DFT results

monoclinic hafnia, silicon–carbon defect pair (Si_Hf–C_O), 4-fold Hf-coordinated O site, mean distance 2.20 Å, total magnetic moment 0 μB for q = 0 and 1 μB for q = -1 / DD-r2SCAN + one-dimensional multiphonon theory with HSE06 coupling (remark: it has rearranged away from the named sites; one charge is never the lowest (negative U); a lower electronic state was found; one vibration describes it poorly; the carrier changes its orbital on the way; from an extrapolated curve; near or past the s-wave limit, so it only shows fast capture; such values missed their lab check badly, and real capture can be far faster) / direct multiphonon electron capture cross-section at 300 K, charge state 0 3.3e-14 cm²
gallium nitride (GaN), magnesium–lithium defect pair (Mg_Ga–Li_Ga), total magnetic moment 1 μB for q = 0 and 2 μB for q = -1, metastable configuration at q = -1 / HISS + one-dimensional multiphonon theory with HSE06 coupling (remark: a lower electronic state was found; such values missed their lab check badly, and real capture can be far faster) / direct multiphonon electron capture cross-section at 300 K, charge state 0 4.4e-14 cm²
ordered Hf0.5Zr0.5O2 (space group #7), rhodium incorporated on the hafnium sublattice (Rh_Hf), total magnetic moment 1 μB for q = -2 and 0 μB for q = -3, metastable configuration at q = -3 / r2SCAN + one-dimensional multiphonon theory with HSE06 coupling (remark: a lower electronic state was found; such values missed their lab check badly, and real capture can be far faster) / direct multiphonon electron capture cross-section at 300 K, charge state -2 1.2e-18 cm²
silicon (Si), carbon–indium defect pair (C_i–In_Si), overall spin moment 1 μB when the defect charge is 0, 0 μB when it is -1 / r2SCAN + one-dimensional multiphonon theory with HSE06 coupling (remark: other routes probably dominate; such values missed their lab check badly, and real capture can be far faster) / direct multiphonon electron capture cross-section at 300 K, charge state 0 7.9e-17 cm²
α-aluminum oxide, molybdenum incorporated on the aluminum sublattice (Mo_Al), overall spin moment 1 μB when the defect charge is +2, 2 μB when it is +1 / r2SCAN + one-dimensional multiphonon theory with HSE06 coupling (remark: from an extrapolated curve; depends on where the coupling is taken; such values missed their lab check badly, and real capture can be far faster) / hole trapping cross-section at 300 K, direct multiphonon mechanism, trap charge +1 before capture 6.6e-20 cm²
zinc-blende AlAs (space group F-43m), interstitial H, net spin 1 μB at charge 0 and 0 μB at charge -1 / DD-r2SCAN + one-dimensional multiphonon theory with HSE06 coupling (remark: one charge is never the lowest (negative U); from an extrapolated curve; other routes probably dominate; such values missed their lab check badly, and real capture can be far faster) / hole trapping cross-section at 300 K, direct multiphonon mechanism, trap charge -1 before capture 2.5e-17 cm²
4H-silicon carbide (space group #186), defect pair of a carbon-site vacancy and vanadium incorporated on the silicon sublattice, on the C h site and the Si h site, net spin polarization 1 μB in the 0 charge state and 0 μB in the -1 charge state / r2SCAN + one-dimensional multiphonon theory with HSE06 coupling (remark: the spin is unsure; from an extrapolated curve; other routes probably dominate; such values missed their lab check badly, and real capture can be far faster) / hole trapping cross-section at 300 K, direct multiphonon mechanism, trap charge -1 before capture 3.3e-17 cm²
hexagonal lanthana, vanadium incorporated on the lanthanum sublattice, overall spin moment 1 μB when the defect charge is +3, 0 μB when it is +2 / HSE06 + one-dimensional multiphonon theory (remark: the host also self-traps holes; such values missed their lab check badly, and real capture can be far faster) / hole trapping cross-section at 300 K, direct multiphonon mechanism, trap charge +2 before capture 1.2e-19 cm² / hole trapping cross-section at 150 K, direct multiphonon mechanism, trap charge +2 before capture 4.1e-21 cm² / hole trapping cross-section at 450 K, direct multiphonon mechanism, trap charge +2 before capture 5.8e-19 cm² / direct multiphonon hole capture coefficient at 300 K for the defect in charge state +2 9.4e-13 cm³/s / Ea(σp) near 300 K, q = +2 before capture 0.11 eV
β-gallium(III) oxide (space group #12), beryllium incorporated on the gallium sublattice (Be_Ga), 4-fold O-coordinated Ga site, mean distance 1.84 Å, total magnetic moment 1 μB for q = 0 and 0 μB for q = -1 / DD-r2SCAN + one-dimensional multiphonon theory with HSE06 coupling (remark: the carrier changes its orbital on the way; the host also self-traps holes; from an extrapolated curve; near or past the s-wave limit, so it only shows fast capture; such values missed their lab check badly, and real capture can be far faster) / hole trapping cross-section at 300 K, direct multiphonon mechanism, trap charge -1 before capture 9.9e-13 cm²
InGaZnO4 (space group P2/m), Al on Ga's site next to interstitial F, with its cations ordered, net spin 2 μB at charge +1 and 1 μB at charge 0 / DD-r2SCAN + one-dimensional multiphonon theory with HSE06 coupling (remark: the same atoms are lower as another defect; from an extrapolated curve; other routes probably dominate; such values missed their lab check badly, and real capture can be far faster) / direct multiphonon electron capture cross-section at 300 K, charge state +1 4.6e-21 cm²
rutile titanium dioxide (space group #136), iron incorporated on the titanium sublattice (Fe_Ti), overall spin moment 4 μB when the defect charge is +2, 3 μB when it is +1 / DD-r2SCAN + one-dimensional multiphonon theory with HSE06 coupling (remark: one charge is never the lowest (negative U); the spin is unsure; depends on the cell's size; the host also self-traps holes; from an extrapolated curve; near or past the s-wave limit, so it only shows fast capture; such values missed their lab check badly, and real capture can be far faster) / hole trapping cross-section at 300 K, direct multiphonon mechanism, trap charge +1 before capture 3.9e-14 cm²
zinc-blende GaAs (space group F-43m), Rh on Ga's site, net spin 1 μB at charge +1 and 2 μB at charge 0 / HISS + one-dimensional multiphonon theory with HSE06 coupling (remark: the spin is unsure; from an extrapolated curve; such values missed their lab check badly, and real capture can be far faster) / hole trapping cross-section at 300 K, direct multiphonon mechanism, trap charge 0 before capture 3.7e-15 cm²